O vacancy in the vicinity of the a-InGaZnO4/a-HfO2 interface, 1.4 Å from interface 1 in a-InGaZnO4, coordinated by 1 Ga and 2 Zn | r2SCAN (remark: one site in one model; a metastable level in HSE06; the glass itself may hold the carrier; includes a wider rearrangement of the stack; the carrier is trapped on other atoms nearby; not converged with the cell's size; the same calculation in HSE06 missed its lab check) | +1/0 CTL referenced to the VBM of amorphous InGaZnO4: 0.54 eV